Computed values

crystal; symmetry; case; method; remark; surface energy [J/m2]
Ca2Pd6As3(10-10) surface; P-62m, hexagonal; t_film = 6.3 Å; rev-vdW-DF2; doubtful: it includes the strain energy of another functional's geometry; 1.1
Na2UO4; Pbam; (100) surface, 11.4 Å film; PBEsol; -; 0.5
Nb4W3(010) surface; Cm, monoclinic; t_film = 8.0 Å; r²SCAN+SOC; doubtful: it includes the strain energy of another functional's geometry; 3.2
PtAgO2(110) surface; C2/m, monoclinic; t_film = 8.8 Å; r²SCAN+rVV10; -; 2.1
Rh3Ga(100) surface; I4/mmm, tetragonal; t_film = 3.8 Å; PET-MAD-S 1.6 (machine-learned potential); -; 2.2
elemental ruthenium(11-20) surface; R-3m, rhombohedral; t_film = 6.7 Å; WC; doubtful: it includes the strain energy of another functional's geometry; 3.6
ZrW4Mo5(110) surface; P4/mmm, tetragonal; t_film = 4.5 Å; HSE06; doubtful: it includes the strain energy of another functional's geometry; 3.1
YFePdSi2(100) surface; I-4m2, tetragonal; t_film = 11.8 Å; SevenNet-l3i5 (machine-learned potential); -; 1.4
Ca2NiCu(11-20) surface; R3m, rhombohedral; t_film = 6.1 Å; HSE06; doubtful: it includes the strain energy of another functional's geometry; 0.8
Ir; P63/mmc; (0001) surface, 15.5 Å film; MEAM (force field); -; 2.8
Ti4RuAg(110) surface; P4/mmm, tetragonal; t_film = 8.5 Å; r²SCAN+D3(BJ)-ATM; -; 2.4
TiRh2Al3(110) surface; P4/mmm, tetragonal; t_film = 8.3 Å; PET-OMAD-S (machine-learned potential); -; 1.9